At the DD-r2SCAN level, a nearest-neighbor C$_{Si}$–H$_{i}$ pair in β-Si$_3$N$_4$ (total spin moment of 0 μB in the -1 charge state and 1 μB in the -2 charge state) (remark: it has rearranged away from the named sites; one charge is never the lowest (negative U); one vibration describes it poorly; from an extrapolated curve; such values missed their lab check) shows a S$_{HR}$ in charge state -2, from the geometry of charge state -1 of 52.

At the PBEsol (partly with r2SCAN force constants) + T-matrix and Boltzmann transport level, the W$_{Si}$ defect in zinc blende Ge$_{0.5}$Si$_{0.5}$ (ordered host lattice, charge-neutral defect with 2 unpaired electron spins, N$_{defect}$ = 1 x 10^20 cm^-3) (remark: the same calculation in r2SCAN missed its lab check; leaves out scattering by the defect's spin or reorientation; from a small supercell, whose images affect the defect strongly; the real, disordered material conducts heat much less well) shows a mean phonon-defect scattering rate τ⁻¹ at a frequency of 0.5 THz of 0.093 ns⁻¹, a mean phonon-defect scattering rate τ⁻¹ at a frequency of 1 THz of 2.4 ns⁻¹, a mean phonon-defect scattering rate τ⁻¹ at a frequency of 1.5 THz of 83 ns⁻¹, a mean phonon-defect scattering rate τ⁻¹ at a frequency of 2 THz of 110 ns⁻¹, a mean phonon-defect scattering rate τ⁻¹ at a frequency of 3 THz of 91 ns⁻¹ and a mean phonon-defect scattering rate τ⁻¹ at a frequency of 4 THz of 76 ns⁻¹.

At the HSE06 level, a-InGaZnO (In:Ga:Zn = 1:2:1) with one O atom replaced by N (in place of an O atom that had two Ga neighbors at 1.85 and 1.86 Å and one In neighbor at 2.22 Å) (remark: a learned potential made the glass; not checked against measurements, and a related check on crystals missed; a single hole may be bound too weakly; one site in one model; includes a lasting rearrangement of the glass) shows a donor level (+/0) below E$_c$ of 1.08 eV, an acceptor level (0/-) below E$_c$ of 0.85 eV, a donor level (+/0) above E$_v$ of 1.69 eV and an acceptor level (0/-) above E$_v$ of 1.92 eV.

According to HSE06-D3(BJ)//r2SCAN+rVV10, the reaction OH* + MeSO3H → O3SMe* + H2O (surface group's replacement) on hydroxylated h-La$_2$O$_3$(0001) with 10.0 OH/nm² (1.20 nm² supercell) (remark: not checked against measurements; no saddle was found; the product isn't quite the equation's) has an overall reaction barrier, maximum energy rise from any state to a subsequent state, including product desorption of 0.18 eV.

At the transition-state theory on r2SCAN+rVV10 (no better than guessing on published processes) level, the initial uptake of RuO4 after the inhibitor pyridine (100 Pa; a layer with a one-molecule gap in each cell wherever it stays) on bare TiN(100) vs. a-SiO$_2$, σ(OH) = 4.1 nm⁻² (gas-phase precursor at a pressure of 10 Pa) (remark: this method missed its lab check on sticking probabilities; first steps on ideal surfaces, not a film's selectivity; one patch of a glass that a learned potential made; the limits are for a further step that takes 1 s or no time; the slab has a lower form; this approach missed its lab check on selectivity; uptake on TiN(100) may be too high) shows a lower bound on log10 of the TiN(100):SiO$_2$ uptake-rate ratio at 150 °C of 11.3, a lower bound on log10 of the TiN(100):SiO$_2$ uptake-rate ratio at 250 °C of 10.0, a lower bound on log10 of the TiN(100):SiO$_2$ uptake-rate ratio at 350 °C of 9.1, an upper-bound log10 uptake-rate ratio TiN(100)/SiO$_2$ at 150 °C of 23.4, an upper-bound log10 uptake-rate ratio TiN(100)/SiO$_2$ at 250 °C of 22.0 and an upper-bound log10 uptake-rate ratio TiN(100)/SiO$_2$ at 350 °C of 21.1.

According to r²SCAN, substitutional S on Si sites at the (110) twin boundary of MnP-type NiSi (1 solute atom per 0.68 nm²) (remark: not checked against measurements; the fracture surfaces are metastable) has a Rice-Wang ΔW$_{sep}$ per solute, most favorable free-surface site on either side of the fracture (< 0 embrittling) of -2.33 eV, a Δ(2γ_int), solute at its most stable site on either fracture surface of -0.55 J/m² and a surface binding energy of the solute with respect to a substitutional site in bulk NiSi, most stable site on either fracture surface, negative for binding of -2.63 eV.

At the r2SCAN+rVV10 level, HfCl4 adsorbed on bare tetragonal SrTiO3(001), SrO-ended (coverage 0.83 per nm², intact) (remark: the real surface's reconstruction is left out; a bond of the surface opens) shows a net atoms-in-molecules (Bader) charge on the adsorbate of -0.43 e and an adsorption-induced change in vacuum level, ΔE$_{vac}$ of 1.89 eV.

At the ωB97M-V//ωB97X-D3(BJ) level, the gas-phase ion-pair formation e⁻ + GeMe(OH)2 → Ge(OH)2⁺ + CH3⁻ + e⁻ (remark: not checked against measurements) shows a thermodynamic threshold energy at 0 K of 10.60 eV.